Calculated properties

Q: What does r2SCAN+rVV10 give for IrOsSbTeSeS [Pc] (spin-unpolarized)?
A: The density is 10.72 g/cm³ and the cohesive energy is 4.90 eV/atom.

Task: estimate the DFT (r2SCAN) result for the (001) facet of Ra6Pt2Se [C2/m].
Answer: work function 2.60 eV

Task: estimate the DFT (r2SCAN) result for ScZn [Pm-3m].
Answer: volume 18.5 Å³ per atom

Q: What does DFT (r2SCAN) give for the (110) facet of ordered RhIn0.5Al0.5 [P4/mmm]?
A: The surface energy is 1.69 J/m².

Q: What does hybrid DFT (HSE06) give for PdGe2Te2I2Br2 [P-3m1]?
A: The theoretical band gap is 0.54 eV.

Q: What does r2SCAN+U give for MnVO2 [R-3m]?
A: The volume is 10.5 Å³ per atom.

In the lab, Cd(OH)Cl (P63mc) shows a formation enthalpy of -119 kcal/mol (298 K).
Task: estimate the r2SCAN+rVV10 result for Cd(OH)Cl [P6_3mc].
Answer: formation energy -1.33 eV per atom

Task: estimate the DFT (r2SCAN) result for AlZr3Ge2Te3 [Pmmn].
Answer: bulk modulus 88 GPa

Q: What does r2SCAN+rVV10 give for SnSiSeS [P21/m]?
A: The formation energy is -0.24 eV per atom.

Task: estimate the DFT (r2SCAN) result for the (001) surface of Ta3Au [P4/nmm].
Answer: work function 4.84 eV

Q: What does DFT (r2SCAN) give for the (10-10) facet of ScZrCu2As3 [P6_3mc]?
A: The work function is 4.53 eV.

Q: What does DFT (r2SCAN) give for the (131) facet of Hf5TiC6 [C2/m] (remark: on (131), N next to Hf, H to C)?
A: The energy of NH3's fragments side by side in r2SCAN is -0.56 eV.